First-principles data

Formula; Space group; Case; Theory; Remark; Result
tetragonal Sc-Pd-Cu compound Sc2PdCu; P4/mmm; neutral antisite Sc on the Cu sublattice (Sc_{Cu}), 32-atom cell, from the pure elements; SevenNet-l3i5 (machine-learned potential); -; formation energy E_f 1.29 eV
monoclinic Sr-Pt-Pd compound Sr3PtPd8; C2/m; -; PBEsol; -; near-Fermi-level density of states (DOS, window half-width ≈ 0.4 eV) 0.631 states/eV per atom
monoclinic AcHO2; P21; -; SevenNet-l3i5 (machine-learned potential); doubtful; volume 14.8 Å^3/atom
monoclinic AsMnSe(001) surface; P21/c; 5.3 Å film; HISS; -; largest single-site spin moment (m_max) 4.024 μ_B